Simulation summary

crystal  space group  system  experiment  theory  remark  surface energy [J m⁻²]
Cd2HgSSe2  Imm2  (100) surface, 6.4 Å film  -  PBE+D3(BJ)  doubtful: it includes the strain energy of another functional's geometry  0.46
CoB4 (cobalt boride)  #58  (010) surface plane, 10.6 Å film  -  revPBE  doubtful: it includes the strain energy of another functional's geometry  2.93
CdSnSb2 (cadmium tin antimonide)  #156  (11-20) surface plane, 9.2 Å film  -  PET-OMat-S (machine-learned potential)  -  0.28
In4As3Sb  P3m1  (11-20) surface, 6.7 Å film  -  DFT (PBE)  -  0.37
LiCu2F5 (lithium copper fluoride)  #63  (001) surface plane, 9.7 Å film  -  DFT (PBEsol)  -  0.26
(001) pyrite-type CoSe2 surface  -  11.7 Å film  -  DFT (PBE)  doubtful  0.40
(10-10) α-Hf surface  -  16.6 Å film  -  DFT (PBEsol)  doubtful: it includes the strain energy of another functional's geometry  2.02
(11-20) In2PSb surface  #160  8.8 Å film  -  DFT (PBEsol)  -  0.44
Ba2LaNbO6 (barium lanthanum niobium oxide)  #12  (010) surface plane, 12.3 Å film  -  SevenNet-l3i5+D3(BJ) (machine-learned potential)  -  1.16
RbInS2 (rubidium indium sulfide)  #122  (110) surface plane, 10.4 Å film  -  MACE-MPA-0 (machine-learned potential)  -  0.30
MoP (molybdenum phosphide)  #194  (10-10) surface plane, 11.1 Å film  -  DFT (PBEsol)  -  1.70
RhSi (rhodium silicide)  #14  (010) surface plane, 9.2 Å film  -  DFT (PBE)  -  1.70
HfTiO4  P21  (100) surface, 14.6 Å film  -  AM05  doubtful: it includes the strain energy of another functional's geometry  1.36
TiCrN2  P4/mmm  (110) surface, 8.4 Å film  -  DFT (PBE)  -  1.15
ZrTiSi4 (zirconium titanium silicide)  #22  (110) surface plane, 8.6 Å film  -  MACE-MPA-0 (machine-learned potential)  -  1.98
SrCo2As2 (strontium cobalt arsenide)  #139  (101) surface plane, 11.3 Å film  -  PET-OMat-S (machine-learned potential)  -  0.84
BiF3  Pnma  (001) surface, 7.6 Å film  -  DFT (PBE)  -  0.36
Sc3Al2N5  C2/m  (100) surface, 4.4 Å film  -  SevenNet-0 (machine-learned potential)  -  2.55
YGaO3  C2/m  (001) surface, 6.0 Å film  -  DFT (PBE)  doubtful: it includes the strain energy of another functional's geometry  1.23
(001) intermetallic NbPt2 surface  #71  8.5 Å film  -  PET-OMAD-S (machine-learned potential)  -  2.17
TiFeB2  Pmn21  (100) surface, 7.5 Å film  -  DFT (PBE)  not the ground state  3.05
(100) Zn4CdSSe4 surface  #44  8.0 Å film  -  PET-MAD-S 1.6+D3(BJ) (machine-learned potential)  -  0.57
(110) anatase-type ZrO2 surface  -  5.7 Å film  ZrO2 (monoclinic, P21/c): mean surface energy 3.4 J/m² (surface enthalpy, anhydrous surface, averaged over facets, calorimetry on nanoparticles)  rigid-ion Morse (force field)  -  2.64
(101) intermetallic Sc2Co surface  #140  6.3 Å film  -  DFT (PBE)  -  1.32
(010) Pt2Mo-type Ni2V surface  #71  8.8 Å film  -  DFT (PBEsol)  -  3.26
(100) Al5P3As2 surface  #44  7.9 Å film  -  RPBE  doubtful: it includes the strain energy of another functional's geometry  0.69
(001) intermetallic GaAl2 surface  #12  9.4 Å film  -  DFT (PBE)  -  0.65
(100) TiSi2-type TiGe2 surface  -  3.7 Å film  -  DFT-LDA  -  1.76
TiTaSi4  C2/m  (110) surface, 10.3 Å film  -  r2SCAN meta-GGA  doubtful: it includes the strain energy of another functional's geometry  1.77
(010) SnGeO4 surface  #14  9.3 Å film  -  DFT (PBE)  -  0.90
Rb2OsBr6 (rubidium osmium bromide)  #225  (111) surface plane, 17.9 Å film  -  DFT (PBEsol)  -  0.08
(110) C11b AlCr2 surface  #139  6.2 Å film  -  DFT (PBEsol)  doubtful  2.61